## InGaZnO4 (amorphous), In atom (with a share of the trapped electrons; neighbours O at 2.08, 2.09 and 2.20 Å; nearest metal In at 2.75 Å; 2.76 Å from the defect) at interstitial H (charge -1; as a hydroxyl; nearest metals Zn at 2.4 Å, Ga at 2.4 Å, Zn at 2.5 Å, In at 2.7 Å and In at 2.8 Å)
DFT-r2SCAN results
remark: not checked against measurements; a learned potential made the glass; metals trap two of the electrons, and in HSE06 such forms are almost never as stable as charge +1; without the cell's charged background, about 0.2 eV higher per unit of positive charge; with the core hole its sign may differ
initial-state In 1s binding energy relative to the average for indium in the defect-free film: 0.21 eV
In 1s binding energy shift in the initial-state approximation, relative to the same atom without the defect: 0.21 eV